First-principles data

PBE0-D3(BJ)/SMD//B3LYP-D4 with no outer waters run on the aqueous conversion of [Co(C2H3O2)2(H2O)4] (octahedral, quartet, ligand bound by 2 carboxyl O) to [Co(C2H3O2)2(H2O)3] (octahedral, quartet, ligand bound by 3 carboxyl O), balanced by liquid water; ligand, in any protonation state: acetate (remark: not checked against measurements) finished: standard Gibbs energy change at 25 °C = -5.7 kJ/mol
r²SCAN+rVV10 run on TiN (100), bare, (2,4-dimethylpentadienyl)(ethylcyclopentadienyl)ruthenium adsorbed, 1.16 nm² cell finished: shortest distance from the molecule's H to the surface's Ti = 2.20 Å, net Bader charge of the adsorbed molecule = -0.08 e
ωB97M-V//ωB97X-D3(BJ) run on gas-phase dissociative ionization e⁻ + BCl3(SMe2) → BCl3 + Me2S⁺ + 2 e⁻ (remark: not checked against measurements) finished: thermochemical threshold energy at 0 K = 9.22 eV
ωB97M-V//ωB97X-D3(BJ) run on the gas-phase ion-pair formation e⁻ + Hdmamp → dmamp⁺ (rearranged) + H⁻ + e⁻, parent molecule: 1-dimethylamino-2-methyl-2-propanol, dmamp: 1-dimethylamino-2-methyl-2-propoxyl radical (remark: not checked against measurements) finished: thermochemical threshold energy at 0 K = 8.34 eV
LAK run on N at O's lattice site in an m-HfO2(010) stack between TiN(001) electrodes, excess O 7.5 nm⁻², 10.0 Å from the electrode's outer plane at interface 1, in the monoclinic HfO2, at a site bonded to 3 Hf, 9.4×10¹³ per cm² (remark: one site in one model; not checked against measurements) finished: formation energy at the electrode's Fermi level (against N2 molecules and O2 molecules) = 4.44 eV
rev-vdW-DF2 run on Si-terminated IrSi(011) slab (axes b < a < c) carrying adsorbed SiFI3 (remark: some starts fell apart, so it may be short-lived) finished: zero-point energy change on adsorption = 0.01 eV, net Bader charge on the adsorbate = 0.10 e, work function change on adsorption (one adsorbate per 1.57 nm²) = -0.25 eV, highest harmonic wavenumber of the adsorbate = 850 cm-1
ωB97X-D3(BJ) run on the gas-phase protolysis SiCl4 + (CH3)3CNH2 → SiCl3NHC(CH3)3 + HCl finished: Si-N distance (new bond in the first product) = 1.68 Å, Si-N Mayer bond order (new bond in the first product) = 1.31, Hirshfeld charge on the Si in the first product = 0.38 e, H-Cl distance (new bond in the second product) = 1.28 Å, H-Cl Mayer bond order (new bond in the second product) = 0.99
ωB97M-V//ωB97X-D3(BJ) run on the gas-phase dissociative ionization e⁻ + GaCl2 → GaCl⁺ + Cl + 2 e⁻ (remark: not checked against measurements) finished: thermochemical threshold energy at 0 K = 11.89 eV
r²SCAN+rVV10 on rescaled r²SCAN geometries run on TiSi2 [Cmcm], O migration by the interstitial mechanism (remark: not checked against measurements; reaching this path from the most stable site may cost more) finished: migration barrier for diffusion within the (010) plane (without zero-point energy) = 0.76 eV, migration barrier for diffusion within the (010) plane (with zero-point energy from r2SCAN) = 0.74 eV
optB88-vdW//rev-vdW-DF2 run on CH2CHCHCHCHCHCC* + O* → CHCHCHCHCHCHCC* + OH* step on the (111) surface of Cu (remark: the same calculation in rev-vdW-DF2 missed its lab check) finished: activation barrier from the separately adsorbed reactants = 1.09 eV
DD-PBE0 run on one excess H2O in molecular or dissociated (2 OH) form in a-InGaZnO (In/Ga/Zn = 1/3/6), mean over sites beside voids (remark: a learned potential made the glass; not checked against measurements, and a related check on crystals missed) finished: energy as two hydroxyls less that as the whole molecule = -0.46 eV
RPBE run on Σ17 (223) twin boundary in B20 CoSi (remark: not checked against measurements; a lower structure may exist) finished: grain boundary energy = 1.340 J/m²